According to CCSD(T) at the basis limit, the insertion of SiHCl into H3Si-SiH3 has a ΔE‡_ins of 22.90 kJ mol⁻¹, a ΔE_rxn of -186.19 kJ mol⁻¹ and a ΔEST of the inserting species of 148.18 kJ mol⁻¹.
According to CCSD(T) at the basis limit, the CF₂ insertion step at the H₃C–SiH₃ bond has a ΔE‡_ins of 95.54 kJ mol⁻¹, a ΔE_rxn of -206.84 kJ mol⁻¹ and a ΔEST of the inserting species of 242.27 kJ mol⁻¹.
At the CCSD(T) at the basis limit level, the insertion of GaH into H3C-SiH3 shows a ΔE‡_ins of 142.44 kJ mol⁻¹ and a ΔE_rxn of -62.87 kJ mol⁻¹.
At the CCSD(T) at the basis limit level, the In(CH₃) insertion step at the H₃Si–SiH₃ bond shows a ΔE‡_ins of 114.71 kJ mol⁻¹, a ΔE_rxn of -41.74 kJ mol⁻¹ and a ΔEST of the inserting species of 196.70 kJ mol⁻¹.
At the CCSD(T) (Psi4, basis: cc-pV(T+d)Z) level, the insertion of Al(NH2) into H3C-SiH3 shows a ΔE‡_ins of 156.69 kJ mol⁻¹.
At the MP2 (Psi4, basis: jun-cc-pV(Q+d)Z) level, the reaction in which AlF inserts into the bond between ClH₂Si and fluorine shows a ΔE‡_ins of 83.41 kJ mol⁻¹.
At the CCSD(T) at the basis limit level, the B(OH) insertion step at the H₃Si–SiH₂F bond shows a ΔE‡_ins of 22.39 kJ mol⁻¹ and a ΔE_rxn of -176.69 kJ mol⁻¹.
According to ωB97M-V (PySCF, def2-TZVPD), the SiHBr insertion step at the H₃Si–SnH₃ bond has a ΔE‡_ins of 4.65 kJ mol⁻¹.
At the CCSD(T) at the basis limit level, the SnCl₂ insertion step at the H₃Si–GeH₃ bond shows a ΔE‡_ins of 140.77 kJ mol⁻¹ and a ΔE_rxn of -31.94 kJ mol⁻¹.